First-principles data

Formula & Case & Functional & Remark & Result \\
\hline
the aqueous reaction HCl + Y(OH)2(OHf(OH)3)(H2O) → HfCl(OH)3 + Y(OH)3(H2O) & undissociated molecules at 1 mol/L in pure water, no explicit solvent & ωB97M-V/C-PCM//B3LYP-D4 & checked against only a few measurements & reaction free energy at 25 °C -24.8 kJ/mol \\
the aqueous reaction HF + Si(OH)(NH2)2(NHSiH3) → SiH3(NH2) + SiF(OH)(NH2)2 & undissociated molecules at 1 mol/L in pure water, no explicit solvent & ωB97M-V/SMD//B3LYP-D4 & checked against only a few measurements; the continuum hydrates HF too weakly & reaction free energy at 25 °C -82.7 kJ/mol; electronic energy of reaction -74.8 kJ/mol \\
transformation of CH$_{3}$C(O)OOH plus SiHF$_{2}$(SiH$_{3}$) into CH$_{3}$COOH plus SiHF$_{2}$(OSiH$_{3}$) under aqueous conditions & undissociated solutes at 1 mol L⁻¹ in pure water, no explicit solvent molecules & r2SCAN-D4/SMD//B3LYP-D4 & checked against only a few measurements & reaction free energy at 25 °C -536.1 kJ/mol \\
reaction of W(O)$_{2}$(OH)(OW(O)$_{2}$(OH)) with HCl in water to yield W(O)$_{2}$Cl(OH) and W(O)$_{2}$(OH)$_{2}$ & undissociated solutes at 1 mol L⁻¹ in pure water, no explicit solvent molecules & r2SCAN-D4/SMD//B3LYP-D4 & checked against only a few measurements & reaction free energy at 25 °C -5.7 kJ/mol \\
transformation of H$_{2}$O plus SiH(SiH$_{3}$)$_{2}$(SiH$_{2}$OH) into SiH$_{2}$(OH)$_{2}$ plus SiH$_{2}$(SiH$_{3}$)$_{2}$ under aqueous conditions & undissociated solutes at 1 mol L⁻¹ in pure water, no explicit solvent molecules & r2SCAN-D4/SMD//B3LYP-D4 & checked against only a few measurements & reaction free energy at 25 °C -101.9 kJ/mol \\
transformation of H$_{2}$O$_{2}$ plus GeH(GeH$_{3}$)$_{2}$(SiH$_{3}$) into H$_{2}$O plus GeH(GeH$_{3}$)$_{2}$(OSiH$_{3}$) under aqueous conditions & undissociated solutes at 1 mol L⁻¹ in pure water, no explicit solvent molecules & DLPNO-CCSD(T)/CBS//B3LYP-D4 plus ωB97M-V/SMD solvation & checked against only a few measurements & reaction free energy at 25 °C -420.2 kJ/mol \\
transformation of SiF(NHSiH$_{3}$)$_{3}$ plus NH$_{3}$ into SiH$_{3}$(NH$_{2}$) plus SiF(NH$_{2}$)(NHSiH$_{3}$)$_{2}$ under aqueous conditions & undissociated solutes at 1 mol L⁻¹ in pure water, no explicit solvent molecules & r2SCAN-D4/SMD//B3LYP-D4 & checked against only a few measurements & reaction free energy at 25 °C 7.9 kJ/mol \\
the aqueous reaction HCl + Ge(OH)3(NHGe(OH)3) → Ge(OH)3(NH2) + GeCl(OH)3 & undissociated molecules at 1 mol/L in pure water, no explicit solvent & PBE0-D3(BJ)/SMD//B3LYP-D4 & checked against only a few measurements & reaction free energy at 25 °C -51.7 kJ/mol \\
aqueous-phase reaction of Ga(OH)$_{2}$(OGaF(OH)(H$_{2}$O))(H$_{2}$O) with HF to give GaF$_{2}$(OH)(H$_{2}$O) and Ga(OH)$_{3}$(H$_{2}$O) & undissociated solutes at 1 mol L⁻¹ in pure water, no explicit solvent molecules & LC-ωPBE-D3(BJ)/SMD//B3LYP-D4 & checked against only a few measurements; the continuum hydrates HF too weakly & reaction free energy at 25 °C 2.4 kJ/mol \\
transformation of NH$_{3}$ plus Si(OH)(SiH$_{3}$)$_{3}$ into Si(OH)(NH$_{2}$)(SiH$_{3}$)$_{2}$ plus SiH$_{4}$ under aqueous conditions & undissociated solutes at 1 mol L⁻¹ in pure water, no explicit solvent molecules & r2SCAN-D4/SMD//B3LYP-D4 & checked against only a few measurements & reaction free energy at 25 °C -50.0 kJ/mol \\
transformation of HF plus SiF$_{2}$(NHSiH$_{3}$)$_{2}$ into SiF$_{3}$(NHSiH$_{3}$) plus SiH$_{3}$(NH$_{2}$) under aqueous conditions & undissociated solutes at 1 mol L⁻¹ in pure water, no explicit solvent molecules & ωB97M-V/C-PCM//B3LYP-D4 & checked against only a few measurements & reaction free energy at 25 °C -57.0 kJ/mol \\
transformation of HCl plus Ge(OH)$_{3}$(NH$_{2}$) into NH$_{3}$ plus GeCl(OH)$_{3}$ under aqueous conditions & undissociated solutes at 1 mol L⁻¹ in pure water, no explicit solvent molecules & LC-ωPBE-D3(BJ)/SMD//B3LYP-D4 & checked against only a few measurements & reaction free energy at 25 °C -45.0 kJ/mol \\
reaction H$_{2}$O + [BF$_{3}$(OH)]⁻ → HF + [BF$_{2}$(OH)$_{2}$]⁻ in aqueous solution & undissociated solutes at 1 mol L⁻¹ in pure water, no explicit solvent molecules & LC-ωPBE-D3(BJ)/SMD//B3LYP-D4 & ωB97M-V favors borates' fluorination far too much, to judge by measurements; the continuum hydrates HF too weakly & reaction free energy at 25 °C 50.6 kJ/mol \\
reaction of Sn(OH)$_{3}$(OGa(OH)$_{2}$(H$_{2}$O)) with HCl in water to yield GaCl(OH)$_{2}$(H$_{2}$O) and Sn(OH)$_{4}$ & undissociated solutes at 1 mol L⁻¹ in pure water, no explicit solvent molecules & r2SCAN-D4/SMD//B3LYP-D4 & checked against only a few measurements & reaction free energy at 25 °C -63.1 kJ/mol \\
the aqueous reaction HF + Ga(OH)2(NH2)(H2O) → NH3 + GaF(OH)2(H2O) & undissociated molecules at 1 mol/L in pure water, no explicit solvent & DLPNO-CCSD(T)/CBS//B3LYP-D4 plus ωB97M-V/SMD solvation & checked against only a few measurements; the continuum hydrates HF too weakly & reaction free energy at 25 °C 2.6 kJ/mol \\
the aqueous reaction H2O2 + Ge(OH)(SiH3)3 → H2O + Ge(OH)(SiH3)2(OSiH3) & undissociated molecules at 1 mol/L in pure water, no explicit solvent & ωB97M-V/SMD//B3LYP-D4 & checked against only a few measurements & reaction free energy at 25 °C -440.7 kJ/mol; electronic energy of reaction -456.0 kJ/mol \\
transformation of HF plus Te(GeH$_{3}$)(GeH$_{2}$OH) into TeH(GeH$_{3}$) plus GeH$_{2}$F(OH) under aqueous conditions & undissociated solutes at 1 mol L⁻¹ in pure water, no explicit solvent molecules & DLPNO-CCSD(T)/CBS//B3LYP-D4 plus ωB97M-V/SMD solvation & checked against only a few measurements; the continuum hydrates HF too weakly & reaction free energy at 25 °C -4.3 kJ/mol \\
the aqueous reaction HF + SiF2(OH)(OSiH3) → SiH3(OH) + SiF3(OH) & undissociated molecules at 1 mol/L in pure water, no explicit solvent & ωB97M-V/SMD//B3LYP-D4 & checked against only a few measurements; the continuum hydrates HF too weakly & reaction free energy at 25 °C -18.7 kJ/mol; electronic energy of reaction -12.4 kJ/mol \\
transformation of H$_{2}$O plus B(OH)$_{2}$(NHSiH$_{3}$) into SiH$_{3}$(NH$_{2}$) plus B(OH)$_{3}$ under aqueous conditions & undissociated solutes at 1 mol L⁻¹ in pure water, no explicit solvent molecules & r2SCAN-D4/SMD//B3LYP-D4 & checked against only a few measurements & reaction free energy at 25 °C -28.5 kJ/mol \\
aqueous reaction H2SO4 + Sn(OH)2(CH3)(OSn(OH)2(CH3)) → Sn(OH)3(CH3) + Sn(OH)2(CH3)(OS(O)2(OH)) & undissociated solutes at 1 mol L⁻¹ in pure water, no explicit solvent molecules & PBE0-D3(BJ)/SMD//B3LYP-D4 & checked against only a few measurements & reaction free energy at 25 °C -47.0 kJ/mol \\
the aqueous reaction CH3C(O)OOH + Si(OH)(GeH3)(SiH3)2 → CH3COOH + Si(OH)(SiH3)2(OGeH3) & undissociated molecules at 1 mol/L in pure water, no explicit solvent & ωB97M-V/SMD//B3LYP-D4 & checked against only a few measurements & reaction free energy at 25 °C -447.8 kJ/mol; electronic energy of reaction -452.1 kJ/mol \\
transformation of H$_{2}$O$_{2}$ plus GeF$_{3}$(GeH$_{3}$) into H$_{2}$O plus GeF$_{3}$(OGeH$_{3}$) under aqueous conditions & undissociated solutes at 1 mol L⁻¹ in pure water, no explicit solvent molecules & DLPNO-CCSD(T)/CBS//B3LYP-D4 plus ωB97M-V/SMD solvation & checked against only a few measurements & reaction free energy at 25 °C -340.9 kJ/mol \\
aqueous-phase reaction of Al(OH)$_{2}$(OAlF(OH)(H$_{2}$O))(H$_{2}$O) with H$_{2}$O to give AlF(OH)$_{2}$(H$_{2}$O) and Al(OH)$_{3}$(H$_{2}$O) & undissociated solutes at 1 mol L⁻¹ in pure water, no explicit solvent molecules & PBE0-D3(BJ)/SMD//B3LYP-D4 & checked against only a few measurements & reaction free energy at 25 °C 44.3 kJ/mol \\
transformation of B(OH)$_{2}$(NHBH$_{2}$) plus HF into BH$_{2}$(NH$_{2}$) plus BF(OH)$_{2}$ under aqueous conditions & undissociated solutes at 1 mol L⁻¹ in pure water, no explicit solvent molecules & DLPNO-CCSD(T)/CBS//B3LYP-D4 plus ωB97M-V/SMD solvation & ωB97M-V favors borates' fluorination far too much, to judge by measurements; the continuum hydrates HF too weakly & reaction free energy at 25 °C -57.8 kJ/mol \\